Simulation summary

1. AlRhZrO5 [Pc]: DFT (r2SCAN) density 6.01 g/cm³, energy above competing phases 60 meV/atom, cohesive energy 6.28 eV/atom
2. trigonal Ta2Zn4N [P3m1]: DFT (r2SCAN) density 10.77 g/cm³, energy above competing phases 118 meV/atom, cohesive energy 4.15 eV/atom, states at Fermi level 0.18 per eV per atom
3. ZrSi2N4 [Cmce]: DFT (r2SCAN) density 4.45 g/cm³, energy above competing phases 241 meV/atom, cohesive energy 6.10 eV/atom
4. InTiF4 [Pna21]: r²SCAN+U density 4.26 g/cm³, energy above competing phases 1 meV/atom
5. cubic Rb3Ag4F12 [Im-3m]: DFT (r2SCAN) density 4.82 g/cm³, energy above competing phases 0 meV/atom, cohesive energy 3.16 eV/atom, states at Fermi level 0.27 per eV per atom
6. Ti6CuGa [P4/mmm]: DFT (r2SCAN) density 5.49 g/cm³, energy above competing phases 53 meV/atom, cohesive energy 4.52 eV/atom, states at Fermi level 0.89 per eV per atom
7. monoclinic CuAlSn2 [P21]: DFT (r2SCAN) density 5.63 g/cm³, energy above competing phases 74 meV/atom, cohesive energy 3.55 eV/atom, states at Fermi level 0.15 per eV per atom
8. Mg3CdS4 [P-43m]: DFT (r2SCAN) density 2.79 g/cm³, energy above competing phases 24 meV/atom, cohesive energy 3.69 eV/atom